Calculated properties

Q: What does CCSD(T)//PBE0-D3(BJ) give for the gas-phase reaction Zr(NMe2)3(NEt2) → Zr(NHEt)(NMe2)3 + C2H4 (remark: not checked against measurements)?
A: The heat of reaction at 298 K (ΔH, negative if exothermic) is 81.4 kJ mol⁻¹.

Task: estimate the RPBE result for Be1 Cu1 [Pm-3m, No. 221] (remark: not checked against measurements).
Answer: Fermi surface area (both spin channels included) 46.6 Å⁻², average Fermi velocity 11.5 ×10⁵ m/s and density of states at the Fermi level 0.253 states/(eV atom)

Task: estimate the r²SCAN molecular dynamics result for one impact of a neutral 15 eV Ar atom on bromine-terminated silicon (100) in the 2×1 reconstruction (one Br at each end of every dimer) (incident along the normal, aimed at a point 0.1 Å from the middle of the widest gap between the top atoms, on a line that passes 1.90 Å from Si 1.2 Å below the top and 0.15 Å from Si 2.5 Å below the top, slab at 0 K, depths below the host's highest atom, negative above it) (remark: one trajectory, not a mean).
Answer: projectile depth at 1.3 fs -5.04 Å, projectile depth at 8.9 fs -4.39 Å, projectile depth at 16.6 fs -3.74 Å, projectile depth at 24.4 fs -3.09 Å, projectile depth at 32.5 fs -2.45 Å and projectile depth at 40.8 fs -1.80 Å

Task: estimate the HSE06-D3(BJ) on r²SCAN+rVV10 geometries result for one H atom on free-standing monolayer h-BN with a divacancy (remark: barely checked against measurements).
Answer: adsorption energy at the most favorable site (isolated-atom reference, positive if exothermic) 5.10 eV, energy relative to ½ H2 (at its deepest site) -2.84 eV and energy relative to an adatom on the pristine sheet (at its deepest site) -5.07 eV

Q: What does PBEsol on rescaled r²SCAN geometries give for brittle cleavage along a (111) sheet of Pd solutes occupying Al lattice sites in Al (aluminum) [Fm-3m, No. 225] (3.63 Pd atoms/nm² (1 per 4 primitive surface cells), charge-neutral supercell, cleaved between atomic layers 2.30 Å apart) (remark: the same calculation in r2SCAN missed its lab check)?
A: The relaxed ΔW_sep per Pd atom (bulk-to-surface E_seg, negative if embrittling) is 0.00 eV and the relaxed (W_sep − W_sep,pure)/W_sep,pure is 0.0 %.

Q: What does r2SCAN meta-GGA give for an N dangling bond (backed by two Si) near the interface of Si₃N₄ on Si(001) (3.3 Å into the amorphous Si3N4 from interface 1, total charge 0, reaction: N-H + H′2 → N-H′ + HH′) (remark: one path at one site in one model; not checked against measurements)?
A: The ΔE‡ (forward) is 2.91 eV, the reverse barrier is 3.20 eV and the energy of the final state relative to the initial state is -0.29 eV.

Task: estimate the PBE0-D3(BJ) result for the gas-phase reaction MnCp(CO)2(NCMe) → MnCp(CO)(NCMe) + CO (NCMe: acetonitrile).
Answer: Mn-C bond length to the leaving ligand in the reactant 1.768 Å, total Wiberg-Mayer bond order to the leaving ligand 1.08, relaxed force constant of the bond that breaks 332 N/m, Σq_Bader over the atoms of the leaving ligand, reactant state -0.30 e and electronic bond dissociation energy without fragment relaxation 215 kJ mol⁻¹

Task: estimate the r²SCAN+rVV10 result for a shorted capacitor of polar (Pca21) Hf0.5Zr0.5O2 (001) on W(110) and under Mo(110) (8 cation planes thick, ordered alloy, bcc W and bcc Mo strained to fit the film, abrupt single-domain model, polarization counted from cubic fluorite, polarized toward the top interface) (remark: not checked against measurements).
Answer: polarisation perpendicular to the film for its central atomic structure at E = 0, relative to Fm-3m fluorite 54.4 μC/cm2, electric displacement field (D) at the film midplane 54.1 μC/cm2, perpendicular strain ε⊥ at the centre of the film, measured from bulk with the same in-plane lattice -0.1 % and average out-of-plane polar displacement of cations relative to anions in the bulk 0.29 Å

Task: estimate the ωB97X-D3(BJ) result for gaseous Ru(PF3)4 (name: tetrakis(trifluorophosphine)ruthenium).
Answer: min. Ru-P distance (centre to ligand) 2.159 Å, longest centre–ligand distance r_max(Ru–P) 2.224 Å, min ∠P-Ru-P 92 degrees and widest angle at ruthenium between two Ru–P bonds 170 degrees

Task: estimate the ωB97M-V//r²SCAN+rVV10 result for SiCl₄/Ge(100)-(2×1)-H (one H bonded to each dimer atom) (molecular adsorption, coverage 0.78 nm⁻²) (remark: not checked against measurements).
Answer: adsorption energy, defined as E(adsorbate/surface) − E(surface) − E(free adsorbate) -0.44 eV

Q: What does ωB97X-D3(BJ) give for gaseous Al(SH)2⁻ (singlet, anion of: bis(sulfanyl)aluminium)?
A: The aluminum–sulfur distance (centre to ligand) is 2.323 Å and the angle S-Al-S is 92 degrees.

Task: estimate the scalar-relativistic r²SCAN result for a neutral Sr atom interacting with a neutral Zr atom in vacuum (lowest electronic state identified).
Answer: highest occupied orbital eigenvalue εH at 0.3 Å -4.46 eV, highest occupied orbital eigenvalue εH at 0.35 Å -4.41 eV, highest occupied orbital eigenvalue εH at 0.4 Å -4.66 eV, highest occupied orbital eigenvalue εH at 0.45 Å -5.51 eV, highest occupied orbital eigenvalue εH at 0.5 Å -4.52 eV and highest occupied orbital eigenvalue εH at 0.6 Å -4.55 eV

Q: What does transition-state theory on rev-vdW-DF2//r²SCAN+rVV10 (no better than guessing on published processes) give for the initial uptake of tetrakis(dimethylamido)hafnium after the inhibitor trimethylamine (100 Pa; a full layer wherever it stays) on clean W(110) surface versus an a-HfO₂ surface with 6.7 OH groups per nm² (precursor supplied at 10 Pa) (remark: this method missed its lab check on sticking probabilities; first steps on ideal surfaces, not a film's selectivity; one patch of a glass that a learned potential made; this approach missed its lab check on selectivity; uptake on W(110) may be too high)?
A: The log10 of the relative uptake rate on W(110) versus HfO₂ at 150 °C is -15.2, the log10 of the relative uptake rate on W(110) versus HfO₂ at 250 °C is -14.4 and the log10 of the relative uptake rate on W(110) versus HfO₂ at 350 °C is -13.6.

Q: What does r2SCAN meta-GGA give for interstitial C at the asymmetric 40.5° grain boundary (5 -14 3)/(-5 -13 6) (Σ23) in bcc Mo (site ranked 8 of 82 from the most stable by a learned potential, 0.66 solute atoms per nm²) (remark: not checked against measurements)?
A: The segregation energy relative to the most stable bulk Mo site (negative = bound) is -1.98 eV.

Task: estimate the scalar-relativistic r²SCAN result for an isolated pair of neutral Rb and Pb atoms (lowest electronic state found, spin-unrestricted).
Answer: spin-squared expectation value ⟨S²⟩ at 1.4 Å 0.76, spin-squared expectation value ⟨S²⟩ at 1.5 Å 0.76, spin-squared expectation value ⟨S²⟩ at 1.6 Å 0.76, spin-squared expectation value ⟨S²⟩ at 1.8 Å 0.76, spin-squared expectation value ⟨S²⟩ at 2 Å 0.75 and spin-squared expectation value ⟨S²⟩ at 2.2 Å 0.75

Q: What does r2SCAN meta-GGA give for an O atom (neighbours Zn at 1.90 Å (which has 4 O), Zn at 1.91 Å (5 O), In at 2.01 Å (4 O); 1.8 Å from the defect) at an O vacancy holding one H (charge -1; as H on metal; the missing O was bonded to 2 In and 2 Zn; nearest metals Ga at 1.6 Å, In at 1.6 Å, Zn at 2.1 Å, Ga at 3.2 Å and Zn at 3.4 Å) in In-Ga-Zn oxide (amorphous, 3:1:1 metal atomic ratio) (remark: not checked against measurements; a learned potential made the glass; it may ionize in a larger cell; metals trap two of the electrons, and in HSE06 such forms are almost never as stable as charge +1; without the cell's charged background, about 0.2 eV higher per unit of positive charge; with the core hole its sign may differ)?
A: The initial-state O 1s core-level shift (CLS) from the mean O binding energy in the defect-free film is -1.30 eV and the initial-state O 1s core-level binding energy shift relative to the same atom in the defect-free structure is -1.36 eV.